junction of face-centered cubic copper (111) with HfSi(010) in the FeB structure, stack order bottom → top, 12:2 coincidence-lattice match, strained by at most 2.3%, twist angle 1° between consecutive crystals' close-packed rows
functional: RPBE
remark: the same calculation in r2SCAN missed its lab check; an idealized interface
adhesion work of HfSi atop Cu: 2.02 J m-2

the coincidence interface of Al-terminated θ-CuAl2(001) with Ti(0001), matched at 3:15 surface cells, rotated by 15°, Ti strained by 0.1% and -3.6%
functional: RPBE
remark: the same calculation in r2SCAN missed its lab check; an idealized interface; the partner is strained, as a thick film wouldn't be; the partner has distorted; the interface was relaxed in a higher electronic state; its electronic or magnetic state is unsure
work of adhesion: 2.79 J m-2
work of separation for cleavage at the interface, each surface retaining its interfacial atoms: 2.82 J m-2

coincidence interface of Si-terminated NiSi2(111) with Si-terminated 3C-SiC(111), domain-matched at 9:13 surface unit cells, 13.9° twist, SiC carrying strains of 2.9% and 2.9%
functional: DFT-r2SCAN
remark: this method missed its lab check; an idealized interface; its electronic or magnetic state is unsure
work of adhesion: 2.63 J m-2
work of separation for cleavage at the interface, each surface retaining its interfacial atoms: 2.63 J m-2

coincidence interface of Cu(111) with W(110), 10:8 interface supercell, azimuthal rotation 5.3°, misfit strain of -0.3% and -2.3% taken up by W
functional: RPBE
remark: the same calculation in r2SCAN missed its lab check; an idealized interface
work of adhesion: 3.05 J m-2

the fcc Cu(111) / Al4-terminated Pnma Al3Ni(011) junction, listed from the bottom up, matched at 20:2 surface cells, strained by up to 2.1%, each crystal's close-packed rows turned from the last one's by 7°
functional: DFT-r2SCAN
remark: this method missed its lab check; an idealized interface
adhesion work of Al3Ni atop Cu: 2.61 J m-2

the fcc Cu(111) / W-terminated W5Si3-type W5Si3(110) junction, listed from the bottom up, matched at 12:2 surface cells, strained by up to 1.8%, close-packed rows parallel
functional: DFT-PBEsol
remark: the same calculation in r2SCAN missed its lab check; an idealized interface; a lower structure may exist
adhesion work of W5Si3 atop Cu: 3.81 J m-2

the fcc Cu(111) / 6 atomic planes of rock-salt TiN(001) / fcc Cu(111) junction, listed from the bottom up, matched at 5:3:5 surface cells, strained by up to 2.3%, each crystal's close-packed rows turned from the last one's by 14° then 14°, the two leads aligned
functional: DFT-r2SCAN
remark: this method missed its lab check; an idealized interface
Wa of the upper Cu/TiN interface: 1.31 J m-2

Ir/TaN/Ir via interface, fcc Ir(111) on both sides, with 11 atomic planes of Ta-terminated rock-salt TaN(111), written from the bottom layer up, lattice-matched with 4:3:4 surface cells, strains up to 0.7%, close-packed rows misoriented by 30° at the lower interface and 30° at the upper, upper lead a twin of the lower
functional: RPBE
remark: the same calculation in r2SCAN missed its lab check; an idealized interface
Wa of the upper Ir/TaN interface: 5.33 J m-2

bcc Mo(110) / Al-terminated θ-CuAl2(110) junction, stack order bottom → top, 11:4 coincidence-lattice match, strained by at most 2.6%, twist angle 13° between consecutive crystals' close-packed rows
functional: DFT-PBEsol
remark: the same calculation in r2SCAN missed its lab check; an idealized interface; a lower structure may exist
adhesion work of CuAl2 atop Mo: 3.50 J m-2

rocksalt-TaC(001)/fcc-Rh(111) interface, stack order bottom → top, 3:5 coincidence-lattice match, strained by at most 2.2%, twist angle 14° between consecutive crystals' close-packed rows
functional: DFT-PBEsol
remark: the same calculation in r2SCAN missed its lab check; an idealized interface
work of adhesion per unit area for rhodium atop TaC: 3.36 J m-2

the bcc W(110) / Si-terminated fluorite CoSi2(111) junction, listed from the bottom up, matched at 12:7 surface cells, strained by up to 1.4%, each crystal's close-packed rows turned from the last one's by 24°
functional: RPBE
remark: the same calculation in r2SCAN missed its lab check; an idealized interface
adhesion work of CoSi2 atop W: 3.30 J m-2

the CsCl-type NiAl(110) / C54 TiSi2(001) junction, listed from the bottom up, matched at 8:5 surface cells, strained by up to 1.9%, each crystal's close-packed rows turned from the last one's by 24°, with a the shortest axis and c the longest
functional: RPBE
remark: the same calculation in r2SCAN missed its lab check; an idealized interface
work of adhesion of TiSi2 on NiAl: 2.25 J m-2

bcc Mo(110) / FeB-type TiSi(010) junction, stack order bottom → top, 14:3 coincidence-lattice match, strained by at most 1.6%, twist angle 1° between consecutive crystals' close-packed rows
functional: DFT-r2SCAN
remark: this method missed its lab check; an idealized interface; it has moments that may be an artifact; a lower structure may exist
adhesion work of TiSi atop Mo: 3.73 J m-2

7 atomic layers of N-terminated rocksalt TaN(111) between CsCl-type RuAl(110) leads, bottom-to-top order, 8:12:8 commensurate interface supercell (surface cells per layer), max. strain 3%, layer-to-layer twist of close-packed rows 7°, then 7°
functional: DFT-r2SCAN
remark: this method missed its lab check; an idealized interface; a layer is distorted or partly rebuilt; it has moments that may be an artifact
adhesive work between TaN and the RuAl above it: 1.69 J m-2

junction of face-centered cubic iridium (111) with RhAl(110) in the CsCl structure, layers bottom-up, 15:8 surface cells, max. strain 1.6%, close-packed directions parallel
functional: RPBE
remark: the same calculation in r2SCAN missed its lab check; an idealized interface
adhesion work of RhAl atop Ir: 3.32 J m-2

the coincidence interface of Cu(111) with Ti(0001), matched at 4:3 surface cells, rotated by 30°, Ti strained by -0.6% and -0.6%
functional: DFT-r2SCAN
remark: this method missed its lab check; an idealized interface
work of adhesion: 3.37 J m-2

N-terminated rock-salt TiN(111) / CsCl-type RuAl(110) junction, stack order bottom → top, 10:6 coincidence-lattice match, strained by at most 1.2%, twist angle 19° between consecutive crystals' close-packed rows
functional: DFT-PBEsol
remark: the same calculation in r2SCAN missed its lab check; an idealized interface
work of adhesion of RuAl on TiN: 3.33 J m-2

the Si-terminated fluorite CoSi2(111) / 4 atomic planes of bcc Mo(110) / Si-terminated fluorite CoSi2(111) junction, listed from the bottom up, matched at 8:15:8 surface cells, strained by up to 3%, each crystal's close-packed rows turned from the last one's by 5° then 5°, the two leads aligned
functional: DFT-PBEsol
remark: the same calculation in r2SCAN missed its lab check; an idealized interface
work of adhesion per unit area between molybdenum and the upper CoSi2 crystal: 3.85 J m-2

Mo (bcc)/RuAl (CsCl prototype) junction with both layers (110)-oriented, layers bottom-up, 4:2 surface cells, max. strain 2.8%, close-packed directions parallel
functional: RPBE
remark: the same calculation in r2SCAN missed its lab check; an idealized interface
adhesion work of RuAl atop Mo: 4.74 J m-2

the bcc Mo(110) / Hf-terminated CuAl2-type Hf2Si(110) junction, listed from the bottom up, matched at 10:3 surface cells, strained by up to 1%, close-packed rows parallel
functional: DFT-PBEsol
remark: the same calculation in r2SCAN missed its lab check; an idealized interface; a lower structure may exist
adhesion work of Hf2Si atop Mo: 4.54 J m-2

bcc Mo(001) / Si-terminated C11b MoSi2(001) junction, bottom-up, ≤ 0.8% lattice strain, aligned close-packed directions
functional: RPBE
remark: the same calculation in r2SCAN missed its lab check; an idealized interface
adhesion work of MoSi2 atop Mo: 4.62 J m-2

bcc Mo(110) / 1 atomic plane of hcp Ru(0001) / bcc Mo(110) junction, bottom-to-top order, 14:15:14 commensurate interface supercell (surface cells per layer), max. strain 1.8%, layer-to-layer twist of close-packed rows 11°, then 11°
functional: RPBE
remark: the same calculation in r2SCAN missed its lab check; an idealized interface; a layer is distorted or partly rebuilt
Ru/upper Mo interface work of adhesion: 4.16 J m-2

fcc Ir(111) / one sheet of graphene / fcc Ir(111) junction, listed from the bottom up, matched at 13:16:13 surface cells, strained by up to 0.2%, each crystal's close-packed rows turned from the last one's by 14° then 14°, the two leads aligned, taking the sheet's zigzag rows
functional: vdW-DF-cx
remark: the same calculation in r2SCAN missed its lab check; an idealized interface; a layer is distorted or partly rebuilt; a lower structure may exist
work of adhesion (between the graphene and the upper Ir): 1.35 J/m²

hcp Ru(0001) / 7 atomic planes of N-terminated WC-type TaN(0001) / hcp Ru(0001) junction, bottom-to-top order, 16:13:16 commensurate interface supercell (surface cells per layer), max. strain 1.4%, layer-to-layer twist of close-packed rows 14°, then 14°
functional: DFT-PBEsol
remark: the same calculation in r2SCAN missed its lab check; an idealized interface
Wa of the upper Ru/TaN interface: 3.45 J m-2

interface between fcc Ir(111) and CuAl(010) (space group C2/m), stack order bottom → top, 21:2 coincidence-lattice match, strained by at most 1.6%, twist angle 3° between consecutive crystals' close-packed rows
functional: DFT-r2SCAN
remark: this method missed its lab check; an idealized interface
adhesion work of CuAl atop Ir: 4.23 J m-2

fcc Cu(111) / L12 Al3Zr(111) junction, stack order bottom → top, 16:3 coincidence-lattice match, strained by at most 0.5%, twist angle 30° between consecutive crystals' close-packed rows
functional: RPBE
remark: the same calculation in r2SCAN missed its lab check; an idealized interface
adhesion work of Al3Zr atop Cu: 1.91 J m-2

fcc Cu(111) / 3 atomic planes of N-terminated rock-salt TiN(111) / hcp Ru(0001) junction, bottom-to-top order, 13:9:12 commensurate interface supercell (surface cells per layer), max. strain 2.5%, layer-to-layer twist of close-packed rows 14°, then 30°
functional: RPBE
remark: the same calculation in r2SCAN missed its lab check; an idealized interface
Dupré work of adhesion WA between TiN and the Cu beneath it: 1.23 J m-2
Wa of the upper Ru/TiN interface: 4.10 J m-2

the coincidence interface of Ru(0001) with Ti-terminated TiN(111), matched at 16:13 surface cells, rotated by 13.9°, TiN strained by 0.3% and 0.3%
functional: RPBE
remark: the same calculation in r2SCAN missed its lab check; an idealized interface
work of adhesion: 4.44 J m-2

fcc Rh(111) / 4 atomic planes of fcc Ir(111) / fcc Rh(111) junction, bottom electrode first and aligned with the top one, up to 0.8% strain, close-packed rows parallel
functional: RPBE
remark: the same calculation in r2SCAN missed its lab check; an idealized interface; a lower structure may exist
Ir/upper Rh interface work of adhesion: 3.95 J m-2

fcc Cu(111) / D513 Ni2Al3(11-20) junction, layers bottom-up, 12:2 surface cells, max. strain 2.8%, close-packed directions parallel
functional: RPBE
remark: the same calculation in r2SCAN missed its lab check; an idealized interface
adhesion work of Ni2Al3 atop Cu: 2.28 J m-2

CsCl-type NiAl(110) / CsCl-type RhAl(110) junction, bottom-up, ≤ 2% lattice strain, aligned close-packed directions
functional: RPBE
remark: the same calculation in r2SCAN missed its lab check; an idealized interface
work of adhesion of RhAl on NiAl: 3.03 J m-2

the fcc Cu(111) / Lu-terminated C15 Al2Lu(111) junction, listed from the bottom up, matched at 13:3 surface cells, strained by up to 1.7%, each crystal's close-packed rows turned from the last one's by 16°
functional: DFT-PBEsol
remark: the same calculation in r2SCAN missed its lab check; an idealized interface
adhesion work of Al2Lu atop Cu: 2.88 J m-2